Simulation summary

crystal & case & method & remark & stable charge state at the VBM of amorphous Al2O3 [e] & equilibrium defect charge in the n-type limit, EF = EC of amorphous Al2O3 [e] \\
\hline
missing O atom with H added, near the boundary of amorphous Al2O3 on amorphous SiO2 & depth in a-Al2O3 = 1.2 Å, relative to interface 2 & HISS & one site in one model; shallow levels aren't counted; the passivant doesn't stay bonded at the defect; includes a wider rearrangement of the stack & 3 & -1 \\